First-principles data

Within DFT-r2SCAN, strontium aluminate (Ama2) is found to have an upper limit of the energy barrier to polarisation reversal of 584 meV per atom, an upper limit of the intrinsic coercive field of 230 MV/cm and an E_nonpolar − E_polar of 584 meV per atom. Within DFT-HSE06, TlBS3 (P21/c) is found to have an optical dielectric constant of 5.51, a refractive index of 2.35, a birefringence Δn of 0.154, a R (below Eg) of 0.162 and an electronic polarizability volume of 15.8 Å³ per formula unit. Within r2SCAN + spin-orbit coupling, holes in Ge3Te2Se (Pmmn) (remark: The undoped crystal's own electrons and holes change the coefficient by 10 μV/K or more up to 10¹⁹ per cm³ at 600 K and up to 10²⁰ at 900 K, and the second set's often at heavier doping and lower temperature too. Those values hang on the gap, and on giving electrons and holes the same relaxation time. r2SCAN usually makes a gap too narrow. HSE06 gives these bands a gap of 0.45 eV) is found to have a maximum PF/τ at room temperature of 23 ×10¹⁰ W/(m K² s), a maximum PF/τ at 600 K of 67 ×10¹⁰ W/(m K² s) and a maximum PF/τ at 900 K of 110 ×10¹⁰ W/(m K² s). Within r2SCAN and HSE06, apatite-type NaSr3Gd(PO4)3F is found to have an optical dielectric constant of 2.68, an ε_ion of 6.69, a refractive index of 1.64, a birefringence Δn of 0.027, a R (below Eg) of 0.058 and an electronic polarizability volume of 24.2 Å³ per formula unit.